Simulation summary

Crystal, Symmetry, Case, Method, Remark, Result
Ca3NiVO6, R-3c, -, MACE-MPA-0 (machine-learned potential), -, c44 44.23 GPa; νH 0.292; longitudinal acoustic velocity (polycrystalline average) 7.055 km s⁻¹; polycrystalline transverse sound velocity 3.826 km s⁻¹; θD from elastic constants 553.1 K
Lu2CS, R-3m, -, PET-MAD-S 1.6 (machine-learned potential), -, c44 101.3 GPa; νH 0.174; longitudinal acoustic velocity (polycrystalline average) 5.032 km s⁻¹; polycrystalline transverse sound velocity 3.161 km s⁻¹; θD from elastic constants 401.3 K
Sc3Pt2Ag, P4/mmm, -, MACE-MPA-0 (machine-learned potential), -, c44 48.12 GPa; νH 0.338; longitudinal acoustic velocity (polycrystalline average) 4.019 km s⁻¹; polycrystalline transverse sound velocity 1.990 km s⁻¹; θD from elastic constants 250.5 K
Ba5Ga5Si, P-6m2, -, PET-OMAD-S (machine-learned potential), -, c44 15.60 GPa; νH 0.244; longitudinal acoustic velocity (polycrystalline average) 3.188 km s⁻¹; polycrystalline transverse sound velocity 1.855 km s⁻¹; θD from elastic constants 200.2 K
MgZrSe2, P63/mmc, -, MACE-MPA-0+D3(BJ) (machine-learned potential), -, c44 68.75 GPa; νH 0.279; longitudinal acoustic velocity (polycrystalline average) 5.488 km s⁻¹; polycrystalline transverse sound velocity 3.040 km s⁻¹; θD from elastic constants 372.7 K
VPd7, I4/mmm, -, SevenNet-l3i5 (machine-learned potential), -, c44 78.23 GPa; νH 0.354; longitudinal acoustic velocity (polycrystalline average) 4.593 km s⁻¹; polycrystalline transverse sound velocity 2.185 km s⁻¹; θD from elastic constants 295.7 K
AuAg, I41/amd, optimized from an orthorhombic Fddd starting geometry, EAM (force field), -, c44 53.20 GPa; E − E(I41/amd) 0.000 meV/atom; νH 0.387; longitudinal acoustic velocity (polycrystalline average) 3.493 km s⁻¹; polycrystalline transverse sound velocity 1.499 km s⁻¹; θD from elastic constants 197.2 K
MoCo5Si4, P4/mmm, -, DFT (r2SCAN), doubtful, c44 97.53 GPa; νH 0.332; longitudinal acoustic velocity (polycrystalline average) 6.896 km s⁻¹; polycrystalline transverse sound velocity 3.462 km s⁻¹; θD from elastic constants 520.9 K